Calculated properties

DFT-r2SCAN run on Er3GeN2 (P6_3/mmc) (remark: 4f moments left out) finished: magnetic moment per atom = 0.00 μ_B/atom
r2SCAN+rVV10 run on Fe2IrGa (F-43m) finished: magnetic moment per atom = 1.44 μ_B/atom
DFT-r2SCAN run on Li2Mg6Al (Fmmm) finished: magnetic moment per atom = 0.00 μ_B/atom
r2SCAN+rVV10 run on Cu2SiSe2S (Cmc21) finished: magnetic moment per atom = 0.00 μ_B/atom
r2SCAN+rVV10 run on Y3MgIn2 (Cmmm) finished: magnetic moment per atom = 0.00 μ_B/atom
DFT-r2SCAN run on smithsonite (ZnCO3) (R-3c) finished: magnetic moment per atom = 0.00 μ_B/atom
DFT-r2SCAN run on ZnNiPt2O6 (Cmmm) finished: magnetic moment per atom = 0.00 μ_B/atom
DFT-r2SCAN run on ScCo3P2 (C2/m) (remark: the magnetic order is undecided) finished: magnetic moment per atom = 0.01 μ_B/atom
DFT-r2SCAN run on La3Au4 (R-3) finished: magnetic moment per atom = 0.00 μ_B/atom
DFT-r2SCAN run on Ca2BiO2(AsO4) (Cmc21) finished: magnetic moment per atom = 0.00 μ_B/atom
DFT-r2SCAN run on TcGaSi (I4/mmm) finished: magnetic moment per atom = 0.00 μ_B/atom
DFT-PBEsol run on Sc3AsS (Pnma) finished: magnetic moment per atom = 0.00 μ_B/atom
DFT-r2SCAN run on V2RhC (P6_3/mmc) finished: magnetic moment per atom = 0.00 μ_B/atom
DFT-r2SCAN run on InTaO4 (C2/c) finished: magnetic moment per atom = 0.00 μ_B/atom
DFT-r2SCAN run on SmIrIn2 (Cmcm) (remark: 4f moments left out) finished: magnetic moment per atom = 0.00 μ_B/atom
rev-vdW-DF2 run on MgIn2Te4 (R-3m) finished: magnetic moment per atom = 0.00 μ_B/atom
DFT-r2SCAN run on Pd8Zn2Sb (C2/m) finished: magnetic moment per atom = 0.00 μ_B/atom
r2SCAN+rVV10 run on ZrMoN (P4/nmm) finished: magnetic moment per atom = 0.00 μ_B/atom
DFT-r2SCAN run on MnNi4Zn3 (I4/mmm) finished: magnetic moment per atom = 0.60 μ_B/atom
DFT-r2SCAN run on NbCuGa (Amm2) finished: magnetic moment per atom = 0.00 μ_B/atom
DFT-r2SCAN run on TiV2O7 (Pa-3) finished: magnetic moment per atom = 0.00 μ_B/atom
DFT-r2SCAN run on Ba2HoTaO6 (I4/m) (remark: 4f moments left out) finished: magnetic moment per atom = 0.00 μ_B/atom
r2SCAN+rVV10 run on YAlO3 (Pnma) finished: magnetic moment per atom = 0.00 μ_B/atom
r2SCAN+rVV10 run on KHg(OCN)3 (Pnma) finished: magnetic moment per atom = 0.00 μ_B/atom
r2SCAN+rVV10 run on Ca8P5Se (I-4) finished: magnetic moment per atom = 0.00 μ_B/atom
vdW-DF3-opt2 run on YHO (R-3m) finished: magnetic moment per atom = 0.00 μ_B/atom
DFT-r2SCAN run on Cu2HgSiTe2S2 (C2) finished: magnetic moment per atom = 0.00 μ_B/atom
DFT-r2SCAN run on Sr3Pd2Cu3 (Cmcm) finished: magnetic moment per atom = 0.00 μ_B/atom
DFT-r2SCAN run on Cu15Al4Ge (P4/mmm) finished: magnetic moment per atom = 0.00 μ_B/atom
DFT-r2SCAN run on TbPt2In (Pnma) (remark: 4f moments left out) finished: magnetic moment per atom = 0.00 μ_B/atom
DFT-r2SCAN run on Mg15CdB144N16 (R3m) finished: magnetic moment per atom = 0.00 μ_B/atom
HSE06+D3 run on rock-salt CaTe (Fm-3m) finished: magnetic moment per atom = 0.00 μ_B/atom